Calculated properties

formula & system & method & remark & solute segregation energy, referenced to a substitutional site in bulk Ir (negative values favour segregation) [eV] \\
\hline
manganese impurity at the CSL Σ3 (112)[1-10] symmetric tilt boundary in face-centred cubic iridium & one Ir atom replaced by solute per 0.72 nm² of GB, 3.7 Å from the boundary plane & DFT-r2SCAN & this method missed its lab check & -0.06 \\